{"compound": "La₅Si₃", "space_group": "I4/mcm", "method": "RPBE", "spin contribution to the La magnetic moment [Bohr magnetons]": 0.16}
{"compound": "C15 LaRu₂", "space_group": "Fd-3m", "method": "RPBE", "spin contribution to the La magnetic moment [Bohr magnetons]": 0.00, "spin contribution to the Ru magnetic moment [Bohr magnetons]": 0.00}